Simulation summary

When the V$_\text{N}$–S$_\text{N}$ pair in wurtzite GaN (charge +1, spin 1/2, about C1 symmetry, nucleus: Ga with 3 N at 1.95 to 1.96 Å and 1 Ga at 2.62 Å, 3.27 Å from the atom with the most spin) is calculated with PBEsol on HSE06 geometries, the quadrupole coupling eQVzz/h of ⁶⁹Ga is 31.0 MHz and the net spin on the atom (in its Voronoi cell) is 0.091 electrons.